Computed values

Compound, Case, Method, Remark, Shortest F(adsorbate)–Hf(surface) bond length [Å], Longest adsorbate–surface F–Hf bond [Å], Height z (z = 0 at the top heavy atom of the adsorbate-free surface) [Å]
"HfO₂(001) (monoclinic, hydroxylated, bridging OH at 7.6 nm⁻²)", "F atom (bonded to 2 Hf of the surface) of reacted MoF6 (split into F5MoO (with O from the slab, on Hf) and F (on Hf)), surface coverage 0.95 nm⁻²", r2SCAN+rVV10, other products may be lower, 2.06, 2.16, -0.2